| Formula | Space group | Method | Result |
|---|---|---|---|
| Mo3 S6 Se2 Ta1 | #25 | r2SCAN+rVV10 | nearest-neighbour bond length d(Mo–S) 2.40 Å; nearest-neighbour bond length d(Ta–S) 2.44 Å; nearest-neighbour bond length d(Mo–Se) 2.52 Å |
| B2 Ca2 In1 Rh5 | #127 | r²SCAN | nearest-neighbour bond length d(Rh–B) 2.17 Å; nearest-neighbour bond length d(Rh–In) 2.79 Å; nearest-neighbour bond length d(Ca–B) 2.80 Å |